## a-InGaZnO (In:Ga:Zn = 2:1:3), metal with a share of the trapped electrons at interstitial H (charge -1; with two electrons trapped on metals)
LAK ΔSCF on r²SCAN geometries results
remark: not checked against measurements; a learned potential made the glass; some sites may ionize in a larger cell; some sites aren't minima in HSE06; most sites include a lasting rearrangement of the glass; most sites are probably less stable than at charge +1
In 3d binding energy shift scatter (1σ, 29 sites where the selected atom is In): 0.32 eV

## amorphous In-Ga-Zn oxide (In:Ga:Zn = 10:1:1), metal atom (of those within 4 Å) whose 1s level changes most at interstitial H (charge +1)
LAK ΔSCF on r²SCAN geometries results
remark: not checked against measurements; a learned potential made the glass; some sites aren't minima in HSE06; some sites include a lasting rearrangement of the glass
In 3d binding energy shift scatter (1σ, 22 sites where the selected atom is In): 0.28 eV

## a-InGaZnO (In:Ga:Zn = 2:1:1), nearest metal to an H on metal at an O vacancy holding one H (charge +1)
r²SCAN ΔSCF results
remark: not checked against measurements; a learned potential made the glass; some sites include a lasting rearrangement of the glass
In 3d binding energy shift scatter (1σ, 9 sites where the selected atom is In): 0.22 eV
Zn 2p binding energy shift scatter (1σ, 7 sites where the selected atom is Zn): 0.22 eV